Simulation summary

At the r2SCAN level, Zr at the Rh/α-Al2O3 coincidence phase boundary, (111) plane of Rh against the Al-terminated (0001) plane of α-Al2O3 (most favorable segregation site, 1 solute per 0.75 nm², supercell with 3:1 surface cells, rotation angle 30°, in-plane strains in Al2O3 of -2.2% and -2.2%) (remark: an idealized interface, with no sites tried inside the Al2O3; a lower structure may exist; a lower, rearranged form isn't counted; the host has moments that may be an artifact) shows a d_min(Zr-Rh) at the Zr solute of 2.71 Å, a Bader charge of the Zr solute of 1.75 e and a Zr solute Voronoi volume of 14.4 Å³.